Simulation summary

With ωB97X-D3(BJ), we obtain for gaseous HfCp2F2⁺ (doublet, cation of: bis(cyclopentadienyl)difluorohafnium) a ∠F–Hf–F of 101 °.